Crystal, Space group, Method, V/N [Å³ per atom]
AgSc15O15(SeO3)7(SeO4), P1, r2SCAN, 13.8